rhombohedral Os2MgLiO6 (R32, #155) was studied in PBEsol (remark: doubtful: it includes the strain energy of another functional's geometry), where its energy of mixing ΔE_mix (reference states: LiOsO3 and MgOsO3, both in space group R-3c) equals -6.290 meV per atom.